Ti₂Ga (space group Cmcm), Zr_Ti center (next to 4 Ga and 8 Ti), 1-in-24 replacement by PBEsol -> substitutional energy 0.47 eV
L12 TiPd3 (space group Pm-3m), Fe substituting for Ti, 1 in 8 by r2SCAN (remark: doubtful) -> density of states within about 0.4 eV of the Fermi energy 0.359 states/eV per atom
CaPd₂P₂ (space group P2/m) by r2SCAN -> lattice constant a 4.104 Å, b-axis lattice constant 4.104 Å, c-axis lattice parameter 5.006 Å
NiTi (space group Pnma), Mo_Ti center, 1-in-16 replacement by r2SCAN -> substitutional energy 1.20 eV
Mg3Se2Te (space group Cc), (010) surface, 13.0 Å film by r²SCAN+rVV10 (remark: doubtful: it includes the strain energy of another functional's geometry) -> surface energy per unit area 0.53 J/m2
Rh₃Sn (space group Fmmm) by HSE06 -> V/N 14.9 Å3/atom
Ti₄CO₅ (space group P-1) by r2SCAN -> lattice constant a 2.987 Å, b-axis lattice constant 5.958 Å, c-axis lattice parameter 6.493 Å
PtCoCu₂Al₄ (space group I4/mmm) by PBEsol -> reflectance R at λ = 589 nm 50.82 %, n(589 nm) 3.324, extinction coefficient κ (λ = 589 nm) 2.888, extinction coefficient κ (λ = 193 nm) 2.134